When Li2CrFeO4 (space group I-4m2) is calculated with GGA-PBE, the theoretical density is 4.325 g/cm³, the mean nearest-neighbour (NN) spacing is 2.008 Å, the cell length a is 4.025 Å, the cell length c is 8.803 Å and the average Cr-site bond length (6 nearest neighbors) is 2.008 Å. When In2Ga2NAs3 (space group Pm) is calculated with GGA-PBEsol, the theoretical density is 5.830 g/cm³, the mean nearest-neighbour (NN) spacing is 2.284 Å, the cell length a is 5.465 Å, the cell parameter along the b axis is 3.911 Å, the cell length c is 8.102 Å and the β (conventional cell) is 90.43 degrees.